First-principles data

Sc2SiBSe in R3m, (0001) facet by PBEsol → γ_surf 1.4 J/m2
AgZnPSe4 in I-4, (301) facet by r2SCAN+rVV10 → γ_surf 0.4 J/m2
monoclinic WO3 in P21/c, (012) facet by r2SCAN → γ_surf 1.4 J/m2
MgHgSn2P4 in I-42m, (100) surface by r2SCAN+rVV10 (remark: may be polar) → γ_surf 1.0 J/m2